Computed values

DFT (r2SCAN) run on amorphous indium gallium zinc oxide with an atomic ratio of In:Ga:Zn = 1:4:1, Ga atom (bonded to 5 O; 3.37 Å from the defect) at an O vacancy holding one H (charge -1; as H on metal; the missing O was bonded to 1 In and 2 Ga; nearest metals In at 1.8 Å, Ga at 1.8 Å, Ga at 2.4 Å, Ga at 3.2 Å and Ga at 3.3 Å) (remark: not checked against measurements; a learned potential made the glass; metals trap two of the electrons, and in HSE06 such forms are almost never as stable as charge +1; without the cell's charged background, about 0.2 eV higher per unit of positive charge; with the core hole its sign may differ) finished: initial-state gallium 1s core-electron binding energy minus its mean value in the film without defects = -0.19 eV, initial-state Ga 1s core-level binding energy shift relative to the same atom in the defect-free structure = 0.17 eV
HISS run on diamond cubic Si, Sn(Si)–N(i) center, total magnetic moment 0 μB for q = +1 and 1 μB for q = 0 (remark: from an extrapolated curve; such barriers missed their lab check, and real ones can be far lower) finished: E_b,n (classical, CC diagram, q = +1 before capture) = 0.60 eV
CCSD(T)//ωB97X-D3(BJ) run on gas-phase ion-pair formation e⁻ + SiCl3(StBu) → SiCl3⁻ + StBu⁺ (rearranged) + e⁻ (remark: not checked against measurements) finished: minimum energy thermochemically required for the reaction at 0 K = 7.32 eV
DFT-PBEsol run on layered hexagonal (held flat) AlN with Li on 16.7% of the cation sites and P on 16.7% of the cation sites, stress-free, one quasi-random Al32Li8P8N48 cell (remark: not checked against measurements) finished: lattice parameter a = 3.295 Å, lattice parameter c = 4.086 Å
RPBE on r2SCAN geometries run on hexagonal TaN [P-62m, hexagonal], Ag(Ta) center, lowest-energy inequivalent site, rich limits bounded by the elemental phases or spontaneous vacancy formation, competing compounds not considered (remark: not checked against measurements; may not be converged with the cell's size) finished: defect formation energy of dissolved Ag, Ta-rich chemical potentials, bulk Ag reference = 4.32 eV, defect formation energy of dissolved Ag, N-rich chemical potentials, bulk Ag reference = 2.36 eV
DD-PBE0 on HSE06 geometries run on alpha-quartz SiO2 [P3221], Zr on Si's site next to Zr on Si's site, charge -1, spin 1/2, about C1 symmetry, nucleus: Zr with 4 O at 1.97 to 1.99 Å, part of the defect and with the most spin (remark: a lower, rearranged state exists) finished: Voronoi atomic spin population ρ = 0.433 electrons
r2SCAN on HSE06 geometries run on monoclinic HfO2 [P21/c], Ba on Hf's site next to interstitial F, charge 0, spin 1/2, about C1 symmetry, nucleus: Ba with 1 F at 2.40 Å and 7 O at 2.41 to 2.70 Å, part of the defect, 2.43 Å from the atom with the most spin (remark: a lower, rearranged state exists) finished: quadrupole coupling constant eQV_zz/h of ¹³⁷Ba = 91.1 MHz, Voronoi atomic spin population ρ = 0.038 electrons
PBEsol ΔSCF on r2SCAN+rVV10 geometries run on bare W(110), surface W atom (bonded to 10 W, and to 3 C and N of the adsorbate; level with the adsorbate-free surface's top heavy atom) beside intact adsorbed benzotriazole, coverage 0.88 per nm² (remark: its lab check passed, but had no case like this) finished: BE(W 4f7/2) relative to the Fermi edge with single-line experimental calibration = 31.35 eV, W 4f7/2 binding energy shift relative to the substrate peak = -0.04 eV
hybrid DFT (HSE06) run on monoclinic ZrO2 [P21/c], La on Zr's site next to a vacancy of O, charge 0, spin 1/2, on the O site with 3 Zr at a mean 2.09 Å, about C1 symmetry, nucleus: Zr with 6 O at 2.07 to 2.17 Å, 3.6 Å from the atom with the most spin finished: Voronoi atomic spin population ρ = 0.243 electrons, atomic s spin population ρ_s (PAW sphere) = 0.022 electrons, p-orbital spin population in the atom's PAW sphere = 0.007 electrons, integrated d spin density inside the atomic PAW sphere = 0.086 electrons, f-orbital spin population in the atom's PAW sphere = 0.001 electrons
RPBE ΔSCF on r2SCAN+rVV10 geometries run on clean Pt(111), O atom (in CO; bonded to C; one of 2 alike) of the adsorbed product of the step Co(C5H5)(CO)* → Co(C5H5)* + CO* (earlier: CoCp(CO)2 dissociates at its bond to CO), adsorbed at an areal density of 0.94/nm² (remark: its lab check passed, but had no case like this; the program warned about the relaxation's electronic state; the product may have lower forms) finished: BE(O 1s) relative to the Fermi edge with single-line experimental calibration = 530.42 eV
r2SCAN+rVV10 run on free-standing (110) slab of monoclinic (P21/c) Hf0.5Zr0.5O2 with 8 cation layers, cations ordered in alternating Hf and Zr planes, 3 HF per surface, in-plane cell area 38 Å² (remark: not checked against measurements; sensitive to the arrangement of H) finished: mean bond length of F bound to 1 cation (at the face with the higher vacuum level) = 1.98 Å, mean Bader charge of F bound to 1 cation (at the face with the higher vacuum level) = -0.74 e, mean cation–F bond length for 2-coordinate F on the higher-vacuum-level side = 2.14 Å, mean QTAIM charge of F coordinated by 2 cations at the surface with the higher vacuum level = -0.77 e, mean cation–O bond length for 3-coordinate O on the higher-vacuum-level side = 2.08 Å, mean QTAIM charge of O coordinated by 3 cations at the surface with the higher vacuum level = -1.30 e
LAK on r2SCAN geometries run on amorphous indium gallium zinc oxide with an atomic ratio of In:Ga:Zn = 1:3:2, O atom (bonded to 1 In, 1 Ga and 2 Zn at 1.86 to 2.20 Å), sample 6, generated by quenching, no defect introduced (remark: such values missed their lab check; a learned potential made the glass) finished: ¹⁷O C_Q = 4.08 MHz
PBEsol on HSE06 geometries run on alpha-Al2O3 [R-3c, rhombohedral], Au(i) center, charge 0, spin 1/2, about C1 symmetry, nucleus: Al with 5 O at 1.77 to 1.99 Å, 2.41 Å from the atom with the most spin (remark: this charge is never the stable one; the isotropic part lacks core polarization) finished: isotropic ²⁷Al HFCC = 65.5 MHz, axial part b of the aluminum-27 hyperfine interaction (A∥ = A_iso + 2b) = 3.88 MHz
DFT (r2SCAN) run on amorphous InGaZnO4 cooled from the melt at 270 K/ps, O atom (neighbours Ga at 1.84 Å (which has 4 O), In at 2.09 Å (4 O), In at 2.17 Å (5 O); 3.3 Å from the defect) at an O vacancy holding one H (charge 0; as H on metal; the missing O was bonded to 2 In, 1 Ga and 1 Zn; nearest metals In at 2.1 Å, Zn at 2.2 Å, In at 2.3 Å, Ga at 3.2 Å and Ga at 3.4 Å) (remark: not checked against measurements; a learned potential made the glass; it may ionize in a larger cell; this form is never the stable one in HSE06) finished: one-third of the trace of the ¹⁷O hyperfine tensor = -107 MHz, ¹⁷O HFC tensor principal value of least magnitude = -92.0 MHz, intermediate-magnitude principal value of the ¹⁷O hyperfine tensor = -93.0 MHz, largest-magnitude principal value of the ¹⁷O hyperfine tensor = -135 MHz
B2GP-PLYP-D3(BJ)//ωB97X-D3(BJ) run on gas-phase dissociative ionization e⁻ + V(NtBu)F3 → V(NtBu)F2 + F⁺ + 2 e⁻ (remark: not checked against measurements; the double hybrid and the other functionals disagree; spin-contaminated) finished: minimum energy thermochemically required for the reaction at 0 K = 23.57 eV
HSE06 (relaxed in HSE06) run on H interstitial in an amorphous Ga-Zn mixed oxide (Ga:Zn = 1:2 by moles of metal), electron chemical potential at the CBM, ½H2 as the reservoir (remark: a learned potential made the glass; the activation energy is too high, to judge by measurements) finished: standard deviation across samples of the minimum formation energy plus long-range diffusion barrier, charge +1 = 0.10 eV
LAK on r2SCAN geometries run on amorphous In-Zn oxide (In:Zn = 1:2), O atom (bonded to 2 In and 1 Zn at 1.95 to 2.10 Å), defect-free, quenched sample 7 (remark: such values missed their lab check; a learned potential made the glass) finished: ¹⁷O C_Q = 4.48 MHz
TASK run on W_Ga near the a-HfO2/a-InGa3Zn2O8 interface, 0.9 Å from interface 2 in a-InGa3Zn2O8, coordinated by 4 O (remark: one site in one model; a metastable level in HSE06; the glass itself may hold the carrier) finished: +1/0 trap level above the valence band edge of amorphous InGa3Zn2O8 = 2.60 eV
optB88-vdW//rev-vdW-DF2 run on the reaction CH2CHCH* → CHCHCH* + H* on Ni/Si-terminated NiSi(010) (axes b < a < c) (remark: not checked against measurements) finished: reaction energy with each species adsorbed separately = 0.13 eV
transition-state theory on PBEsol with r2SCAN+rVV10's prefactor run on a single Au adatom at an A step (with a square microfacet) of Ag(111) (remark: the same calculation in r2SCAN+rVV10 missed its lab check on barriers; only a scale, as the barrier is under 3 kT) finished: per-path rate constant for adatom hopping on the terrace at 100 °C = 7.2e+10 s⁻¹, per-path rate constant for adatom hopping on the terrace at 250 °C = 1.6e+11 s⁻¹, per-path rate constant for adatom hopping on the terrace at 400 °C = 2.5e+11 s⁻¹
r2SCAN+rVV10//rev-vdW-DF2 run on reaction AlH3(N(CH3)3)* → AlH3* + N(CH3)3* on Al-terminated θ-CuAl2(001) precovered with 1.1 hfac per nm², 1.83 nm² cell, hfac: hexafluoroacetylacetonate (remark: the same calculation in rev-vdW-DF2 missed its lab check on clean surfaces' barriers; the saddle has no imaginary mode on a rigid slab) finished: activation barrier relative to the adsorbed reactant = 1.24 eV, transition-state level on the energy profile, with the gas-phase reactant as zero = -0.95 eV
hybrid DFT (HSE06) run on O vacancy with 2 N in place of 2 O beside it near the interface of amorphous Al2O3 on amorphous InGaZnO4, in the amorphous InGaZnO4, 2.4 Å away from interface 1 (remark: one site in one model; involves a charge at which two N have bonded as N2 or its anion; the defect moves or rebonds away from this site; includes a wider rearrangement of the stack; an unsure charge correction; this method missed its lab check) finished: +6/+5 trap level above the valence band edge of amorphous InGaZnO4 = 1.25 eV
DFT (r2SCAN) run on amorphous indium gallium zinc oxide with an atomic ratio of In:Ga:Zn = 3:1:1, In atom (bonded to 5 O; to 6 O without the defect; 2.45 Å from the defect) at an O vacancy (charge +2; the missing O was bonded to 4 In; nearest metals In at 2.2 Å, In at 2.4 Å, In at 2.5 Å, In at 2.8 Å and Zn at 3.3 Å) (remark: not checked against measurements; a learned potential made the glass; includes a lasting rearrangement of the glass; without the cell's charged background, about 0.2 eV higher per unit of positive charge; with the core hole its sign may differ) finished: initial-state indium 1s core-electron binding energy minus its mean value in the film without defects = -0.05 eV, initial-state In 1s core-level binding energy shift relative to the same atom in the defect-free structure = 0.04 eV
r2SCAN with half a core hole run on amorphous indium zinc oxide with an atomic In:Zn ratio of 5:1, O atom (neighbours Zn at 2.04 Å (which has 4 O), In at 2.07 Å (5 O), In at 2.16 Å (6 O), In at 2.52 Å (6 O); 2.38 Å from the defect) at an O vacancy (charge +2; the missing O was bonded to 4 In; nearest metals In at 2.4 Å, In at 2.4 Å, In at 2.5 Å, In at 2.6 Å and Zn at 3.7 Å), broadening of 1 eV, energy axis shifted so the ZnO peak matches experiment (remark: not checked against measurements; a learned potential made the glass) finished: X-ray absorption cross-section σ at O K-edge peak 1 of 4 = 1.08 Mb, oxygen K-edge photoabsorption cross section at peak 2 of 4 = 0.81 Mb, σ_peak (O K-edge XAS, peak 3 of 4) = 0.72 Mb, O K-edge absorption cross section at the 4th of 4 peaks = 0.67 Mb